Simulation summary

(101)-oriented alpha-cristobalite SiO2 with 4.9 Q3 Si-OH surface sites per nm², band of the C-C stretch of CH bonded to two C and Zr (the lower in wavenumber of 2 such; one mode per cell) at the reacting site after the step O-SiMe3* + ZrCp(NMe2)3 → O-Zr(C5H5)(NMe2)2* + SiMe3(NMe2) (earlier: SiMe3(NMe2) binds at O-H and loses NMe2 as HNMe2), cell covering 1.6 square nanometres by rev-vdW-DF2 (remark: not checked against measurements; the product may have lower forms) => IR intensity per cell with the field normal to the surface 0.6 km/mol